1. ramsdellite TiO2 (Pnma), Se substituting for O (site 1 of 2), 1 in 16: DFT-LDA (remark: doubtful: it includes the strain energy of another functional's geometry) ΔE_sub 5.12 eV
2. rhombohedral bismuth triselenide (R-3m), platinum-for-bismuth substitution (Pt_Bi), site fraction 1/14: rVV10 ΔE_sub 1.36 eV